Calculated properties

Task: estimate the the Boltzmann equation for a metal (r²SCAN, scaled by Ziman's formula, with PBEsol's spin-orbit correction) result for TaRhGa in Pnma (spin-orbit: if heavy).
Answer: phonon-limited resistivity at 77 K from the Ziman formula (r2SCAN, including any spin-orbit correction) 21.21 μΩ cm

Task: estimate the the Boltzmann equation for a metal (r²SCAN, scaled by Ziman's formula, with PBEsol's spin-orbit correction) result for tetragonal Hf<sub>2</sub>SiAs<sub>3</sub> in P-4m2.
Answer: phonon-limited resistivity at 77 K from the Ziman formula (r2SCAN, including any spin-orbit correction) 5.08 μΩ cm

Task: estimate the the Boltzmann equation for a metal (r²SCAN, scaled by Ziman's formula, with PBEsol's spin-orbit correction) result for tetragonal LaIrSi<sub>3</sub> in I4mm.
Answer: phonon-limited resistivity at 77 K from the Ziman formula (r2SCAN, including any spin-orbit correction) 3.18 μΩ cm

Q: What does the Boltzmann equation for a metal (r²SCAN, scaled by Ziman's formula, with PBEsol's spin-orbit correction) give for Sc3TlO in Pm-3m?
A: The phonon-limited resistivity at 77 K from the Ziman formula (r2SCAN, including any spin-orbit correction) is 3.75 μΩ cm.

Q: What does the Boltzmann equation for a metal (r²SCAN, scaled by Ziman's formula, with PBEsol's spin-orbit correction) give for tetragonal ZrGeSb in P4/nmm (spin-orbit: if heavy)?
A: The phonon-limited resistivity at 77 K from the Ziman formula (r2SCAN, including any spin-orbit correction) is 3.69 μΩ cm.

Q: What does the Boltzmann equation for a metal (r²SCAN, scaled by Ziman's formula, with PBEsol's spin-orbit correction) give for tetragonal HfNi<sub>2</sub>ZnAl<sub>4</sub> in I4/mmm?
A: The phonon-limited resistivity at 77 K from the Ziman formula (r2SCAN, including any spin-orbit correction) is 1.88 μΩ cm.

Q: What does the Boltzmann equation for a metal (r²SCAN, scaled by Ziman's formula, with PBEsol's spin-orbit correction) give for HfTaN in P3m1?
A: The phonon-limited resistivity at 77 K from the Ziman formula (r2SCAN, including any spin-orbit correction) is 2.66 μΩ cm.

Q: What does the Boltzmann equation for a metal (r²SCAN, scaled by Ziman's formula, with PBEsol's spin-orbit correction) give for rhombohedral SrSn<sub>3</sub> in R-3m?
A: The phonon-limited resistivity at 77 K from the Ziman formula (r2SCAN, including any spin-orbit correction) is 21.68 μΩ cm.

Task: estimate the the Boltzmann equation for a metal (r²SCAN, scaled by Ziman's formula, with PBEsol's spin-orbit correction) result for Ir2NbAl in P4/mmm.
Answer: phonon-limited resistivity at 77 K from the Ziman formula (r2SCAN, including any spin-orbit correction) 1.94 μΩ cm

Q: What does the Boltzmann equation for a metal (r²SCAN, scaled by Ziman's formula, with PBEsol's spin-orbit correction) give for rhombohedral Hf<sub>5</sub>Al<sub>2</sub>C<sub>3</sub> in R-3m?
A: The phonon-limited resistivity at 77 K from the Ziman formula (r2SCAN, including any spin-orbit correction) is 2.74 μΩ cm.

Task: estimate the the Boltzmann equation for a metal (r²SCAN, scaled by Ziman's formula, with PBEsol's spin-orbit correction) result for orthorhombic Th<sub>2</sub>Ge<sub>3</sub>Sb in Cmmm.
Answer: phonon-limited resistivity at 77 K from the Ziman formula (r2SCAN, including any spin-orbit correction) 5.37 μΩ cm

Q: What does the Boltzmann equation for a metal (r²SCAN, scaled by Ziman's formula, with PBEsol's spin-orbit correction) give for trigonal Sn<sub>2</sub>Te<sub>3</sub> in P-3m1?
A: The phonon-limited resistivity at 77 K from the Ziman formula (r2SCAN, including any spin-orbit correction) is 15.71 μΩ cm.